Calculated properties

- rhombohedral CuAlO2 (01-12)/Ge (110) interface, lattice match 2: r2SCAN+rVV10 separation work 0.658 J/m², shortest interfacial contact distance 2.08 Å, interface dipole (ID) -0.518 eV
- ZnO (10-10)/rhombohedral Ga2O3 (01-12) interface, lattice match 2: r2SCAN+rVV10 separation work 1.31 J/m², shortest interfacial contact distance 1.93 Å, interface dipole (ID) 0.0441 eV
- TiSi2 (010) [Cmcm]/TbN (100) interface: r2SCAN+rVV10 (remark: this method failed a lab check: work of separation) separation work 3.47 J/m²
- ZnSe (110)/RuSi (110) interface: r2SCAN+rVV10 separation work 1.31 J/m², shortest interfacial contact distance 2.32 Å, interface dipole (ID) -0.371 eV